Computed values

Task: estimate the DFT-r2SCAN result for Hf3Zn (P4/mmm).
Answer: density of states within about 0.2 eV of the Fermi level 0.870 states/eV per atom, mean Fermi velocity 3.253 10⁵ m/s, Drude plasma energy (mean over directions) 4.127 eV, Drude plasma energy (in the basal plane) 4.608 eV, Drude plasma energy (along c) 2.937 eV and resistivity times mean free path, ρλ (mean over directions) 11.85 10⁻¹⁶ Ω m²

Task: estimate the DFT (LDA) result for CrFeCoSn (F-43m, #216).
Answer: density of states within about 0.2 eV of the Fermi level 0.908 states/eV per atom, mean Fermi velocity 1.298 10⁵ m/s, spin polarisation near the Fermi level 94.62 % and largest spin moment on one atom 1.716 μB

Q: What does DFT-PBEsol give for Ca3InO (Pm-3m) (at 6 GPa)?
A: The density of states within about 0.2 eV of the Fermi level is 0.741 states/eV per atom, the Drude plasma energy (mean over directions) is 3.556 eV and the resistivity times mean free path, ρλ (mean over directions) is 15.47 10⁻¹⁶ Ω m².

Q: What does SCAN+rVV10 give for Mg2Pt6C (Fm-3m) (on the lattice of Mg2Rh6C)?
A: The density of states within about 0.2 eV of the Fermi level is 0.117 states/eV per atom.